DFT results

thermal ALD of Ru on Ru(0001) from Ru(cymene)(tmm), then CH3CH(CH3)OH, doses: 10 Pa for 2 s then 100 Pa for 10 s, with 5 s purges, cymene: p-cymene, tmm: trimethylenemethane / a mean-field microkinetic model on optB88-vdW//rev-vdW-DF2 (worse than guessing on published processes) (remark: this model missed its lab check; the model has no sink for the precursor's carbon, so any that stays limits growth; no growth of Ru, with solid C favoured; that may be false, as this functional puts deposition too far uphill) / net Ru GPC at 100 °C: 0.00 atoms/nm² / net Ru GPC at 200 °C: 0.00 atoms/nm² / net Ru GPC at 300 °C: 0.00 atoms/nm² / net Ru GPC at 400 °C: 0.00 atoms/nm²